HSE06 ΔSCF run on amorphous Al2O3 film on amorphous InGaZnO4, Al atom (bonded to 4 O at 1.72 to 1.87 Å; bonded to the added O; 3.8 Å into the amorphous Al2O3 from the interface) at interstitial O (charge 0; 2.3 Å into the amorphous Al2O3 from the interface) in a stack (remark: atoms' shifts narrowly missed their lab check; one small model of the interface; includes a wider rearrangement of the stack; atoms move off their sites; the frozen core made Al's shifts 12% off in test molecules) finished: Al 2p chemical shift from the average binding energy in the bulk-like region of the amorphous Al2O3 in the absence of the defect = 0.40 eV